First-principles data

amorphous In-Zn-O with In:Zn = 1:3, O atom (bonded to 1 In and 3 Zn; 3.17 Å from the defect) at an O vacancy holding one H (charge -1; as H on metal; the missing O was bonded to 2 In and 2 Zn; nearest metals Zn at 1.9 Å, In at 1.9 Å, Zn at 2.1 Å, In at 2.4 Å and Zn at 2.7 Å) / LAK on r2SCAN geometries (remark: such values missed their lab check; a learned potential made the glass; it may ionize in a larger cell; metals trap two of the electrons, and in HSE06 such forms are almost never as stable as charge +1) / NQCC C_Q for ¹⁷O: 1.23 MHz
monoclinic ZrO2 (space group P21/c), Ir incorporated on the Zr sublattice (Ir_Zr), charge -2, spin 1/2, about C1 symmetry, nucleus: Zr with 7 O at 2.05 to 2.34 Å, 3.63 Å from the atom with the most spin / PBEsol on HSE06 geometries (remark: hardly checked against measurements for such a metal; this charge is never the stable one; the isotropic part is numerically unsure by about 3 MHz; the isotropic part lacks core polarization) / a_iso(⁹¹Zr): -11.0 MHz
Al(iPr-amd)Cl2 adsorbed on Al/Cu-terminated θ-CuAl2(101), iPr-amd: N,N'-diisopropylacetamidinate / RPBE//rev-vdW-DF2 (remark: the same calculation in rev-vdW-DF2 missed its lab check) / adsorption energy, with more negative values meaning stronger binding: 0.77 eV / reaction energy of formation from solid aluminum and the gases CH4, NH3, HCl and H2: 5.72 eV
amorphous InGaZnO4 with 6.9 OH per nm², band of the bend of OH bonded to Ga (the higher in wavenumber of 2 such; one mode per cell) at the reacting site before the step O-H* + MoO2Cl2 → O-MoO2Cl* + HCl, 1.2 nm² cell / rev-vdW-DF2 (remark: not checked against measurements; one small patch, and a learned potential made the glass) / absolute IR intensity A per cell (E-field perpendicular to the surface): 12 km/mol
(110) silicon with HfO2 over an interlayer of SiO2, O atom (bonded to 3 Hf at 2.01 to 2.04 Å; 2.2 Å from the defect's centre; 1.3 Å into the amorphous HfO2 from the SiO2/HfO2 interface nearest the channel's upper face) at an O vacancy (charge 0; 0.6 Å into the amorphous SiO2 from the SiO2/HfO2 interface nearest the channel's upper face) in a stack / PBEsol ΔSCF on HSE06 geometries (remark: atoms' shifts narrowly missed their lab check; one small model of the interface) / XPS binding-energy shift of O 1s from the same atom's defect-free value: 0.23 eV / initial-state component of the O 1s CLS vs. the same atom in the defect-free cell: 0.30 eV / ΔEB^final(O 1s), screening term only, vs. the same atom without the defect: -0.07 eV
ruthenium replacing one silicon atom 4.6 Å beneath the C54-phase TiSi2(131) surface terminated by silicon and titanium, axes a < b < c / rev-vdW-DF2 / Δz of Ru from the topmost clean-surface atoms (positive outward): -4.77 Å / off-centre displacement of the ruthenium atom: 0.23 Å / shortest Ru–Ti distance: 2.51 Å / shortest Ru–Si distance: 2.55 Å / atoms-in-molecules (AIM) charge of ruthenium: -0.89 e / largest atomic displacement in the host lattice: 0.16 Å
a-InGaZnO (In:Ga:Zn = 2:3:1), O atom (neighbours Ga at 1.86 Å (which has 5 O), Ga at 1.90 Å (4 O), In at 2.12 Å (6 O)), defect-free, quenched sample 6, 1 eV broadening, energy scale calibrated to ZnO's measured peak / LAK with a full core hole on r2SCAN geometries (remark: not checked against measurements; a learned potential made the glass) / maximum cross-section σ_max of the 1st of 3 O K-edge absorption peaks: 1.26 Mb / peak absorption cross section at the oxygen K edge (2nd peak out of 3): 0.69 Mb / oxygen K-edge X-ray absorption cross section at peak 3 of 3: 0.68 Mb
the reaction MoO(PhEt)* → MoO* + PhEt* on Mo(321), PhEt: ethylbenzene / harmonic transition-state theory on RPBE//rev-vdW-DF2 (remark: an adsorbate's ring lies on the surface, and has nearly left its metal) / log10(k1/s⁻¹), forward step, T = 200 °C: 6.6 / log10(k1/s⁻¹), forward step, T = 300 °C: 7.7 / log10(k1/s⁻¹), forward step, T = 400 °C: 8.4
Ru(C2H5)Cl(CO)3/RuAl(110) with mixed Al/Ru termination / rev-vdW-DF2 (remark: a ligand is bound by another atom than usual) / longest intra-adsorbate Ru-C bond length: 2.14 Å / intra-adsorbate C–C bond length: 1.51 Å / Ru–O bond length in the adsorbate: 2.29 Å / C–O bond length in the adsorbate: 1.24 Å / Ru–Cl bond length in the adsorbate: 2.60 Å
gas-phase reaction HfI4 + Si(OH)(CH3)(OSiH3)2 → Hf(OSi(CH3)(OSiH3)2)I3 + HI, second reactant: a molecular model of a silanol beside a methyl; surface modeled: a low-k organosilicate / PW6B95-D3(BJ)//ωB97X-D3(BJ) (remark: not checked against measurements; another of the model's groups binds in the highest saddle, which may lie too low) / singlet TS enthalpy relative to isolated reactants (T = 298 K): -31.5 kJ/mol
zincblende GaAs, Ti incorporated on the Ga sublattice (Ti_Ga), charge 0, spin 1/2, about D2d symmetry, nucleus: Ga with 4 As at 2.45 to 2.46 Å, 4.01 Å from the atom with the most spin, mean of 4 alike / DD-PBE0 on HSE06 geometries / Voronoi atomic spin population ρ: -0.002 electrons
gas-phase dissociative ionization e⁻ + Ru(acac)2(cod) → Ru(acac)(cod) + acac⁺ (rearranged) + 2 e⁻, acac: acetylacetonato, cod: 1,5-cyclooctadiene / PBE0-D3(BJ)//ωB97X-D3(BJ) (remark: not checked against measurements) / thermochemical threshold Eth(0 K): 11.12 eV
attack of aqueous F⁻, accompanied by NH4⁺, on SiO2 (modeled by the Si(OSiH3)(OH)2-OH cluster) with rupture of the Si–O bond, 3 further explicit waters, etchant at 1 mol/L, its parts already together, associative path / r2SCAN-D4/SMD//B3LYP-D4 (remark: this method missed its lab check; the change with temperature is unreliable) / decadic logarithm of the Eyring–Polanyi rate per bond in s⁻¹ at 80 °C with the pre-formed etchant complex at 1 mol dm⁻³: 3.9
alpha-GaN, Ir at an interstitial site (Ir_i), charge -1, atom: Ga with 2 N at 1.86 to 1.90 Å and 1 Ir at 2.19 Å, 2.2 Å from the defect / r2SCAN / net Bader charge on Ga in the ground state: 1.22 e / Δq_Bader(Ga) relative to the pristine bulk: -0.39 e
TaAl3 (space group I4/mmm), D022 structure, in compression along [100], other stresses relaxed / RPBE / σ_true (compression positive) at compressive strain ε = 0.8%: 1.62 GPa / σ_true (compression positive) at compressive strain ε = 2%: 4.07 GPa / σ_true (compression positive) at compressive strain ε = 4%: 8.12 GPa / σ_true (compression positive) at compressive strain ε = 6%: 12.1 GPa / σ_true (compression positive) at compressive strain ε = 8%: 15.5 GPa / σ_true (compression positive) at compressive strain ε = 10%: 17.7 GPa
Si2Cl6_ad on the mixed Co–Si termination of CoSi(100) already covered by Si adatoms at an areal density of 13.7 nm⁻², 1.17 nm² cell / optB88-vdW//rev-vdW-DF2 (remark: the same calculation in rev-vdW-DF2 missed its lab check on clean surfaces) / adsorption energy, with more negative values meaning stronger binding: -0.79 eV
amorphous SiO2 with 4.1 F per nm², etch step (*O)2SiF2 + CF2(g) → (*O)SiF2-CF2-*O (CF2 inserting into the Si-O back bond; once the site has reacted with 1 HF), at a site with one Si that starts bonded to F at 1.56, F at 1.57, O at 1.60 and O at 1.60 Å, whose 1.60 Å bond breaks, 1.45 nm² cell / rev-vdW-DF2//r2SCAN+rVV10 (remark: not checked against measurements; one patch of a glass that a learned potential made; one site of one small amorphous model; the surface is metastable, as it has a lower form) / energy of adsorption before reaction (negative = favourable): -0.21 eV / energy of reaction (infinitely separated reactants to product): -0.81 eV
reaction H2* → 2 H* on Al/Cu-terminated η2-CuAl(001) (axes b < c < a) / optB88-vdW//rev-vdW-DF2 (remark: not checked against measurements) / reaction energy for separately adsorbed reactants and products: -0.46 eV
parallel bilayer of MgBr2 on HfSe2 in AbC CaB stacking, sites lettered from the bottom, anions in capitals, strained to a common lattice / rev-vdW-DF2 (remark: not checked against measurements; sensitive to the choice of valence shells) / relative energy with respect to AbC AbC stacking: 62.88 meV per unit cell / interlayer separation measured between the facing planes of atoms: 3.753 Å
wurtzite AlN (space group P63mc), B on Al's site next to interstitial N, charge +1, spin 1, about Cs symmetry, nucleus: N with 1 N at 1.27 Å, 1 B at 1.62 Å and 1 Al at 2.02 Å, part of the defect and with the most spin / PBEsol on HSE06 geometries (remark: the ground state is unsure; the sign means little, as η is near 1) / ¹⁴N nuclear quadrupole coupling constant: 0.96 MHz
gas-phase dissociative ionization e⁻ + MnMe(CO)3 → MnMe(CO)2⁺ + CO + 2 e⁻ / CCSD(T)//ωB97X-D3(BJ) (remark: not checked against measurements; a large triples correction; a ground state's spin is unsure) / thermochemical threshold Eth(0 K): 7.50 eV
dissociation of adsorbed CH3CHCH2 into adsorbed CH3CCH2 and H on the Hf/N-terminated HfN(100) surface / r2SCAN+rVV10//rev-vdW-DF2 (remark: the same calculation in rev-vdW-DF2 missed its lab check) / activation energy (Ea) relative to the adsorbed reactant state: 0.99 eV / apparent activation energy relative to the gas-phase reactant: -0.42 eV
RhSi (space group Pnma), Na diffusing by the vacancy mechanism, on Si's site, paired with a vacancy of Si, axes b < a < c / PBEsol on r2SCAN geometries (remark: not checked against measurements; the host rearranges differently round the pair and the lone vacancy) / impurity–vacancy binding energy (positive if attractive): 0.47 eV
monoclinic (P21/c) ZrO2 with Y on 6.25% of the cation sites and H on 3.12% of the anion sites, stress-free, one quasi-random Zr30Y2O62H2 cell / r2SCAN+rVV10 (remark: not checked against measurements) / minimum pseudocubic lattice parameter: 5.156 Å / intermediate pseudocubic lattice parameter: 5.222 Å / long-axis lattice parameter of the pseudocubic cell: 5.326 Å
SnF4(001), reaction Sn(NH2)* + 3 F* → Sn vacancy + SnF3(NH2)(g) at a top Sn atom (originally bonded to 6 F), 1.65 nm² cell / r2SCAN+rVV10 (remark: not checked against measurements) / desorption energy (E_des) of the etch product: 4.81 eV
WBr5 + SiH2Cl2 → WHBr4 + SiHBrCl2 (gas-phase ligand exchange) / ωB97X-D3(BJ) / entropy of reaction at 298 K and 1 bar: 15.2 J/(mol K) / zero-point energy correction to the reaction enthalpy: 0.8 kJ/mol
TiC (space group Fm-3m), Ar trapped at a vacancy of C, Ar next to 6 Ti and 12 C, including the vacancy's formation, Ar taken from Ar gas, removed C referred to the pure element / RPBE on rescaled r2SCAN geometries (remark: not checked against measurements) / energy of solution ΔE_sol (ZPE not included): 6.55 eV / E_sol incl. r2SCAN ZPE: 6.61 eV
Si diffusion along the Σ7 (321)[-111] symmetric tilt grain boundary in fcc Ir / RPBE (remark: the same calculation in r2SCAN missed its lab check) / energy of substitutional Si relative to the lowest-energy Si configuration there: 0.00 eV / energy of the Si_Ir–V_Ir pair relative to the most stable Si state there: 1.01 eV / excess energy of interstitial or interstitialcy Si over the most favorable Si state there: 0.21 eV
1T-HfS2 (space group P-3m1), interstitial Mn, with the pure elements as reservoirs / rev-vdW-DF2 with HSE06 band edges (remark: a lower state may be missing; not checked against measurements) / formation energy with the Fermi level at midgap: -0.88 eV / most stable charge state with the Fermi level at midgap: 2 e
unpassivated germanium (100) in the p(2×2) tilted-dimer structure, surface Ge atom (bonded to 3 Ge, and to W of the adsorbate; 0.2 Å below the adsorbate-free surface's top heavy atom) beside reacted W(CO)6 (split into C5O5W (on Ge) and CO (on Ge)), coverage 0.78 per nm² / r2SCAN+rVV10 (remark: other products may be lower) / d_min(Ge–Ge): 2.48 Å / upper end of the Ge–Ge bond-length range: 2.58 Å / r(Ge_surf–W_ads): 2.64 Å
the reaction Ni(Me-amd)2* → Ni(CH3NC(CH3)NCH2)(Me-amd)* + H* on Ni(111), Me-amd: N,N'-dimethylacetamidinate / harmonic transition-state theory on RPBE//rev-vdW-DF2 / log10 of the reverse rate coefficient in s⁻¹ per surface site at 300 °C, for unit coverages of the reacting species: 6.3 / common logarithm of the reaction probability per molecule striking the surface from the gas at 300 °C: -19.5
amorphous In-Zn oxide (In:Zn = 2:1), Zn atom (bonded to 5 O; 2.85 Å from the defect) at interstitial H (charge -1; as H on metal; nearest metals Zn at 1.9 Å, In at 2.0 Å, Zn at 2.1 Å, Zn at 2.8 Å and In at 3.3 Å) / LAK on r2SCAN geometries (remark: such values missed their lab check; a learned potential made the glass; usually not the lowest form at this charge) / QCC C_Q for Zn-67: -23.8 MHz